Calculated properties

* ordered InOI₀.₅Br₀.₅ (space group Pmm2, orthorhombic): r2SCAN+rVV10 magnetic moment 0.00 μB per atom